Compound, Symmetry, Method, E_f [eV atom⁻¹]
Ce2Ni5Ga5, Pmmm, r²SCAN, -0.54
BaLa3MgAlO8, Pmc21, HSE06, -3.23